{"compound": "NSb2Ti6", "space_group": "P-3m1", "method": "DFT (r2SCAN)", "Sb quadrupolar coupling constant CQ (absolute value) [MHz]": 7.99, "highest NQR transition frequency for Sb [MHz]": 2.40, "Vzz(N) [×10²¹ V/m²]": -0.80, "EFG asymmetry (N)": 0.00, "N quadrupolar coupling constant CQ (absolute value) [MHz]": 0.393, "highest NQR transition frequency for N [MHz]": 0.295}
{"compound": "Cl5In2Ti", "space_group": "Cm", "method": "r2SCAN+U+rVV10", "net spin moment [μB per atom]": 0.12}